Calculated properties

[r2SCAN+rVV10] monoclinic USbS₄ (C2/m, #12): uranium 6d occupation number per atom = 2.6, uranium 5f occupation number per atom = 2.8, occupied U 5f band center relative to the valence band maximum = -1.02 eV, antimony 5s occupation number per atom = 1.9, occupied Sb 5s band center relative to the valence band maximum = -7.65 eV, antimony 5p occupation number per atom = 2.2
[r²SCAN] orthorhombic Au₄In₃Sn (Pmm2, #25): gold 5d occupation number per atom = 9.6, centre of gravity of the occupied Au 5d states with respect to the Fermi energy = -5.01 eV, indium 5s occupation number per atom = 1.4, centre of gravity of the occupied In 5s states with respect to the Fermi energy = -5.24 eV, indium 5p occupation number per atom = 2.0, centre of gravity of the occupied In 5p states with respect to the Fermi energy = -3.95 eV
[r2SCAN+rVV10] tetragonal Rb₄CrSe₄ (P4₂/nmc, #137): rubidium 4p occupation number per atom = 6.0, occupied Rb 4p band center relative to the valence band maximum = -10.99 eV, chromium 3d occupation number per atom = 4.8, occupied Cr 3d band center relative to the valence band maximum = -2.26 eV, selenium 4p occupation number per atom = 5.0, occupied Se 4p band center relative to the valence band maximum = -1.70 eV
[r²SCAN] tetragonal Ca₆ZnIn (I4/mmm, #139): zinc 3d occupation number per atom = 10, centre of gravity of the occupied Zn 3d states with respect to the Fermi energy = -7.16 eV, indium 5s occupation number per atom = 1.7, centre of gravity of the occupied In 5s states with respect to the Fermi energy = -5.29 eV, indium 5p occupation number per atom = 3.8, centre of gravity of the occupied In 5p states with respect to the Fermi energy = -1.24 eV
[r2SCAN+rVV10] trigonal Nb₂VTe₄Se₂ (P3m1, #156): tellurium 5p occupation number per atom = 4.1, centre of gravity of the occupied Te 5p states with respect to the Fermi energy = -2.71 eV, selenium 4p occupation number per atom = 4.5, centre of gravity of the occupied Se 4p states with respect to the Fermi energy = -2.86 eV
[r2SCAN+rVV10] monoclinic C₅H₆BiCl₄N (Cc, #9): bismuth 6p occupation number per atom = 1.5, occupied Bi 6p band center relative to the valence band maximum = -3.08 eV, carbon 2p occupation number per atom = 2.8, occupied C 2p band center relative to the valence band maximum = -5.01 eV, chlorine 3p occupation number per atom = 5.5, occupied Cl 3p band center relative to the valence band maximum = -1.56 eV
[r²SCAN] BaCu2SnS4 (C2): tin 5p occupation number per atom = 2.0, sulfur 3p occupation number per atom = 4.9, occupied S 3p band center relative to the valence band maximum = -3.30 eV
[r²SCAN] hexagonal YNi₃Be₂ (P6/mmm, #191): yttrium 4d occupation number per atom = 2.1, centre of gravity of the occupied Y 4d states with respect to the Fermi energy = -2.69 eV, nickel 3d occupation number per atom = 8.8, centre of gravity of the occupied Ni 3d states with respect to the Fermi energy = -2.18 eV
[r²SCAN] MnRuAs2 (Pmn21): manganese 3d occupation number per atom = 5.6, centre of gravity of the occupied Mn 3d states with respect to the Fermi energy = -3.26 eV, ruthenium 4d occupation number per atom = 7.4, centre of gravity of the occupied Ru 4d states with respect to the Fermi energy = -2.77 eV, arsenic 4s occupation number per atom = 1.6, centre of gravity of the occupied As 4s states with respect to the Fermi energy = -11.92 eV
[r²SCAN] tetragonal Ti₂FeNiBi₂ (I4̄2d, #122): bismuth 6s occupation number per atom = 1.6, occupied Bi 6s band center relative to the valence band maximum = -11.98 eV, bismuth 6p occupation number per atom = 3.8, occupied Bi 6p band center relative to the valence band maximum = -3.87 eV
[r²SCAN] orthorhombic La₆InGe₂ (Immm, #71): lanthanum 5d occupation number per atom = 2.1, centre of gravity of the occupied La 5d states with respect to the Fermi energy = -1.31 eV, lanthanum 4f occupation number per atom = 0.1, centre of gravity of the occupied La 4f states with respect to the Fermi energy = -1.06 eV, indium 5s occupation number per atom = 1.2, centre of gravity of the occupied In 5s states with respect to the Fermi energy = -5.29 eV
[r²SCAN] orthorhombic Y₄Cu₃In (Pmm2, #25): indium 5p occupation number per atom = 2.6, centre of gravity of the occupied In 5p states with respect to the Fermi energy = -1.88 eV
[r²SCAN] tetragonal MgPd₆As (P4/mmm, #123): palladium 4d occupation number per atom = 9.3, centre of gravity of the occupied Pd 4d states with respect to the Fermi energy = -2.67 eV, arsenic 4s occupation number per atom = 1.8, centre of gravity of the occupied As 4s states with respect to the Fermi energy = -11.11 eV, arsenic 4p occupation number per atom = 3.2, centre of gravity of the occupied As 4p states with respect to the Fermi energy = -4.93 eV
[r²SCAN] Zr4C3 (C2/m): zirconium 4d occupation number per atom = 2.8, carbon 2p occupation number per atom = 3.3, centre of gravity of the occupied C 2p states with respect to the Fermi energy = -2.93 eV
[r²SCAN] rhombohedral Sc₄Ga₃ (R3̄, #148): scandium 3d occupation number per atom = 1.9, centre of gravity of the occupied Sc 3d states with respect to the Fermi energy = -1.52 eV, gallium 4s occupation number per atom = 1.2, centre of gravity of the occupied Ga 4s states with respect to the Fermi energy = -6.47 eV, gallium 4p occupation number per atom = 2.5, centre of gravity of the occupied Ga 4p states with respect to the Fermi energy = -2.13 eV
[r²SCAN] Ba2Sr2Ag3 (C2/m): barium 5p occupation number per atom = 6.0, centre of gravity of the occupied Ba 5p states with respect to the Fermi energy = -14.56 eV, silver 4d occupation number per atom = 9.9, centre of gravity of the occupied Ag 4d states with respect to the Fermi energy = -5.08 eV